First-principles data

tetragonal BaOs4B4 (P4_2/n); DFT (r2SCAN); density 13.09 g/cm³; E_compound − E_competing phases 79 meV atom⁻¹; cohesion energy 6.78 eV atom⁻¹; electronic density of states at the Fermi level N(EF) 0.72 per eV per atom
rhombohedral BeGaNS (R3m); DD-r2SCANH with spin-orbit coupling; theoretical energy gap 3.16 eV
rhombohedral Na4F (R-3m), (01-15) facet; DFT (r2SCAN); specific surface energy 0.19 J m⁻²
tetragonal TiS2 (I-42d); hybrid DFT (HSE06); magnetic moment 0.00 μ_B/atom
SrIn2P2 (P63/mmc); r2SCAN+rVV10; density 4.83 g/cm³; E_compound − E_competing phases -72 meV atom⁻¹; cohesion energy 3.65 eV atom⁻¹
CuHgZnBr5 (C222); r2SCAN+rVV10; V/N 28.2 A^3/atom
orthorhombic LiLu2AgMg8S12 (F222); DFT (r2SCAN); V/N 18.4 A^3/atom
monoclinic K6Ta3Nb3O12(BO3)4 (Pm); hybrid DFT (HSE06); theoretical energy gap 3.87 eV